Simulation summary

- monoclinic ClI2Rh (C2/m), two-dimensional structure, layer count 1: HSE12s computed electronic band gap 2.6 eV
- monoclinic Ge2Hg3Te8Zn (C2): PBEsol (remark: doubtful: the gap is so narrow that the bands may be crossed or inverted) computed electronic band gap 0.1 eV